compound & space group & method & V/N [Å^3/atom] \\
\hline
Ca₈As & No. 164 & DFT-r2SCAN & 42 \\
ordered TlI₀.₇₅Br₀.₂₅ & No. 229 & r²SCAN+rVV10 & 35 \\
delta-Pd₂Al₃ & No. 164 & rev-vdW-DF2 & 16 \\
PtCdIn & No. 166 & DFT-PBE & 23 \\